Calculated properties

monoclinic SbPF6 (Pm, monoclinic) / r2SCAN+rVV10 / splitting of the top two valence bands: 0.55 eV
orthorhombic silver tantalum oxide (AgTa3O8) (Ibam, orthorhombic) / r2SCAN / Ag 4d orbital occupancy per atom: 9.9 / centroid of the occupied Ag 4d PDOS (E_VBM = 0): -1.23 eV / Ta 5d orbital occupancy per atom: 2.3 / centroid of the occupied Ta 5d PDOS (E_VBM = 0): -4.67 eV / O 2p orbital occupancy per atom: 4.9 / centroid of the occupied O 2p PDOS (E_VBM = 0): -3.39 eV
trigonal Ti3GaCN (P-3m1, trigonal) / r2SCAN / colour parameter L*: 78 / CIE 1976 a* coordinate: -1 / b* value: 3 / C*ab: 3
orthorhombic Nb-Al compound NbAl (Cmmm, orthorhombic) / r2SCAN / ρλ product along the least favorable axis: 14.6 ×10⁻¹⁶ Ω m²